DFT results

r2SCAN+D4 gives Bi2Te3 in R3m a hole effective mass (harmonic mean over directions) of 0.244 m₀. In the lab, Bi2Te3 (R-3m) shows a hole mass of 0.21 m_e (300 K).
MS1 predicts that a (110)-oriented surface of Ca-Mg-Y-Zn compound CaMgYZn in F-43m, no. 216 (5.2 Å film) (remark: doubtful: it includes the strain energy of another functional's geometry) has an E_surf of 0.66 J/m2.
DFT-r2SCAN gives Na5PO4Te in P4/nmm, no. 129 a formation enthalpy of -1.99 eV per atom.
CHGNet 0.3.0+D3(BJ) (machine-learned potential) predicts that a sheet of α-ZrNCl in Pmmn (1 layer) has an energy of cleavage of 0.17 J/m2.
DFT-HSE06 predicts that a neutral Ga-on-Cu antisite (next to 7 Cu, 4 Ga and 1 Ge) in Cu4GaGe in C2/m (24-atom cell) has an average DOS within approximately ±0.4 eV of the Fermi level of 0.175 states/eV per atom.
r2SCAN+rVV10 predicts that a neutral tin interstitial in lead tin sulfide (Pb3SnS4) in R-3m, no. 166 (32-atom cell) (remark: doubtful) has a total spin moment per cell of 0.222 Bohr magnetons and a maximum spin magnetic moment on a single atom of 0.034 Bohr magnetons.
DD-PBE0 gives titanite-type CaGe2O5 in C2/c a theoretical maximum bandgap in the neighbourhood of the Fermi energy of 5.704 eV and a theoretical HOMO-LUMO energy gap ΔE_HL of 5.704 eV.
r2SCAN+D3(BJ)-ATM gives a neutral vacancy on the calcium sublattice in tricalcium silicate in P63mc, no. 186 (36-atom cell) a maximum spin magnetic moment on a single atom of 0.599 Bohr magnetons.
DFT-r2SCAN gives a (11-20)-oriented Zn3Cd2S3Se2 surface in R3m, no. 160 (8.0 Å film) an ionization energy of 6.13 eV.
PBEsol+DMFT gives vanadium palladium arsenide (VPd5As) in P4/mmm, no. 123 a maximum dynamically screened moment of a d shell in the paramagnetic state of 2.336 Bohr magnetons and a maximum equal-time d-shell moment of 2.742 Bohr magnetons.
SCAN+rVV10 gives the Fe-Co-Ni compound Fe3Co8Ni2 in C2/m, no. 12 an average DOS within approximately ±0.4 eV of the Fermi level of 0.727 states/eV per atom, a spin polarization ratio near the Fermi energy of -62.67 % and a maximum spin magnetic moment on a single atom of 2.847 Bohr magnetons.
r2SCAN+D3(BJ) predicts that palladium cobalt tantalum selenide (PdCo2Ta4Se12) in C2/m, no. 12 has a mean spacing of neighbouring layers of 6.535 Å.
DFT-HSE06 gives the (110) surface of Mn3FeNi2 in P4/mmm (4.0 Å film) a theoretical VBM–CBM gap of 0.00 eV.
r2SCAN+D3(BJ)-ATM predicts that the (001) surface of CuZrF6 in C2/m (12.4 Å film) has a maximum spin magnetic moment on a single atom of 0.833 Bohr magnetons.
N12 predicts that a 2D form of ordered In0.875Ga0.125Se in Cm, no. 8 (1 layer) has a hole effective mass (harmonic mean over directions) of 3.975 m₀.
DFT-PBEsol gives a zirconium dopant on a scandium site in scandium titanium indium carbide (ScTi2InC) in P2/m, no. 10 (1 in 6) an average DOS within approximately ±0.4 eV of the Fermi level of 0.679 states/eV per atom.
DFT-PBEsol predicts that WIr2Ga in P4/mmm has an average DOS within approximately ±0.2 eV of the Fermi level of 0.365 states/eV per atom, an average Fermi velocity of 6.764 10⁵ m/s, a VRH shear modulus G of 131.7 GPa, an E_VRH of 342.8 GPa, a C11 of 568.8 GPa and a C12 of 130.8 GPa.
rVV10 gives a neutral vacancy on the sulfur sublattice (site 5 of 9) in Zr2Hf3S9Se in P3m1, no. 156 (45-atom cell, from the pure elements) an E_f of 3.58 eV.
PET-OMat-S (machine-learned potential) predicts that lanthanum rhodium gallium germanide (LaRhGa4Ge2) in P4/mmm, no. 123 has a C44 of 41.71 GPa, a ν_VRH of 0.321, a polycrystalline longitudinal elastic wave velocity v_l of 4.126 km s⁻¹, a shear sound speed (polycrystalline) of 2.118 km s⁻¹ and a Debye temperature from elastic wave velocities of 262.0 K.
r2SCAN+rVV10 gives a neutral vacancy on the nickel sublattice (site 2 of 3) in Fe-Pd-Ni compound Fe4PdNi5 in Pmmm, no. 47 (40-atom cell) an average DOS within approximately ±0.4 eV of the Fermi level of 0.680 states/eV per atom, a spin polarization ratio near the Fermi energy of -58.46 %, a total spin moment per cell of 61.36 Bohr magnetons and a maximum spin magnetic moment on a single atom of 3.127 Bohr magnetons.
DFT-PBEsol gives a neutral vacancy on the aluminum sublattice (site 3 of 3) in scandium gallium aluminum nitride (ScGa3Al3N7) in Cm, no. 8 (42-atom cell) a total spin moment per cell of 1 Bohr magnetons and a maximum spin magnetic moment on a single atom of 0.588 Bohr magnetons.
DFT-PBEsol predicts that a (10-10)-oriented surface of Ti-W-Al compound Ti3W3Al2 in R32, no. 155 (4.1 Å film) has an E_surf of 2.35 J/m2.
r2SCAN+rVV10 predicts that an iridium dopant on a cobalt site (next to 8 Si) in molybdenum cobalt silicide (MoCo3Si5) in I-4m2, no. 119 (1 in 12) (remark: doubtful: it includes the strain energy of another functional's geometry) has a substitution energy of -0.28 eV.
vdW-DF2 gives the (100) surface of Mg2CdZnO4 in I-42m (4.7 Å film) an ionization energy of 6.42 eV.